Simulation summary

compound & space group & method & magnetization M [μB per atom] \\
\hline
Bi2Ni2YCe & P-4m2 & v2-sregTM & 0.15 \\